DFT results

Compound & Space group & Case & Method & Average outward displacement of the defect's nearest neighbors [angstrom] & max. displacement of host atoms [angstrom] \\
\hline
spinel SnGe2N4 & - & v_{Sn}× defect, 28-atom simulation cell & r2SCAN & 0.254 & 0.292 \\
La8Ge3Se5 & R-3m & neutral Se vacancy (site 2 of 3), 32-atom cell & r2SCAN & -0.007 & 0.029 \\
trigonal In4Ca3Ge2 & P31m, No. 157 & v_{In}× defect (12-fold site), 27-atom simulation cell & r2SCAN & -0.055 & 0.291 \\
orthorhombic Ni3Pt13 & Amm2, No. 38 & v_{Ni}× defect (next to 1 Ni and 11 Pt), 32-atom simulation cell & PBEsol & -0.023 & 0.032 \\
triclinic PtGe2 & P-1, No. 2 & v_{Pt}× defect, 36-atom simulation cell & r2SCAN & -0.090 & 0.444 \\
trigonal WTa2N3 & P3, No. 143 & v_{N}× defect, 36-atom simulation cell & r2SCAN & -0.082 & 0.202 \\
tetragonal CuPdPtFe & I-4m2, No. 119 & v_{Pd}× defect, 32-atom simulation cell & r2SCAN & -0.048 & 0.069 \\
monoclinic Ni2Pt3Ti5Ge5 & C2, No. 5 & v_{Ge}× defect (site 3 of 3), 30-atom simulation cell & r2SCAN & 0.007 & 0.117 \\